Within r²SCAN, a neutral vacancy on the oxygen sublattice (site 2 of 4) in barium tantalum titanium oxide Ba3TaTi2O9 [P4/mmm] (supercell of 30 atoms) is found to have a N(E) within ~0.4 eV of E_F of 0.320 states/eV per atom. Within GGA-PBE, a neutral vacancy on the germanium sublattice (next to 5 Ge and 5 Ta) in Ta3Ge5Si [C2] (supercell of 27 atoms) is found to have a N(E) within ~0.4 eV of E_F of 0.346 states/eV per atom. Within revTPSS, the gallium tin telluride GaSnTe2 [P4/mmm] is found to have a N(E) within ~0.4 eV of E_F of 0.483 states/eV per atom. P substituting for S (site 3 of 4) in NbW3S8 [P-6m2] (1 in 24) was studied in GFN1-xTB (tight binding), where its N(E) within ~0.4 eV of E_F equals 0.356 states/eV per atom.